Computed values

CuGa2PSe2 (I-4m2) by r²SCAN => elastic constant C44 49.34 GPa, Poisson's ratio (Hill average) 0.283, longitudinal speed of sound in a polycrystal 4.983 km/s, transverse speed of sound in a polycrystal 2.740 km/s, elastic Debye temperature 328.2 K
TiVC (I41md) by PET-OMat-S (machine-learned potential) => elastic constant C44 119.0 GPa, Poisson's ratio (Hill average) 0.290, longitudinal speed of sound in a polycrystal 7.216 km/s, transverse speed of sound in a polycrystal 3.925 km/s, elastic Debye temperature 567.8 K